Simulation summary

In4ScAlN6 [P3m1] by PW91 => hole effective mass (harmonic mean over directions) 0.357 m_e
tetragonal Al3AsSb2 [P-4m2, tetragonal] by PET-OMat-S (machine-learned potential) => K_0 54 GPa
sigma-phase Ta2Al, at a pressure of 7.5 GPa by DFT (PBEsol) => near-Fermi-level density of states (DOS, window half-width ≈ 0.4 eV) 0.602 states/eV per atom
orthorhombic intermetallic ZrW [Cmmm, orthorhombic] by RPBE => near-Fermi-level density of states (DOS, window half-width ≈ 0.2 eV) 1.268 states/eV per atom, average band velocity magnitude at E_F 4.922 10⁵ m/s, G_H 48.25 GPa, Young's modulus (Voigt–Reuss–Hill average) 132.2 GPa, Poisson's ratio (Voigt–Reuss–Hill average) 0.369, v_L (polycrystal) 4.396 km/s
tetragonal scandium aluminum nitride ScAlN2 [P4/mmm, tetragonal] by PET-OMat-S (machine-learned potential) => K_0 209 GPa
orthorhombic strontium tin oxide SrSnO3 [Imma, orthorhombic], -3% biaxial strain parallel to (001) by DFT (PBEsol) => static k value 16.5; vs experimental value: unstrained SrSnO3 (perovskite, Pnma): static permittivity 18 (ceramic, 293 K, at 1 MHz)
luzonite Ga3AlAs4 [P-43m, cubic] by mBJ => hole effective mass (harmonic mean over directions) 0.211 m_e
trigonal Ge2InSbTe5 [P3m1, trigonal], +1.5% uniaxial deformation along [1-100] by rev-vdW-DF2 (remark: doubtful) => near-Fermi-level density of states (DOS, window half-width ≈ 0.2 eV) 0.255 states/eV per atom
vanadium chromium chloride VCrCl6, two-dimensional (2D) nanosheet, uniaxially strained in-plane by +0.5%, normal to a shortest lattice vector by DFT (PBE) => net magnetic moment μ 0.62 μ_B/atom
tetragonal LiAg3Cl2Br2 [P4mm, tetragonal], +2% uniaxial deformation along [100] by PBE0@PBE => calculated band gap E_g 2.93 eV
orthorhombic YTlOSe [Pmm2, orthorhombic], +1.6% biaxial strain parallel to (010) by DFT (PBEsol) => calculated E_g (direct) 1.089 eV
Li3Ge2 [P4/mbm] by DFT (PBE) (remark: doubtful) => near-Fermi-level density of states (DOS, window half-width ≈ 0.2 eV) 0.279 states/eV per atom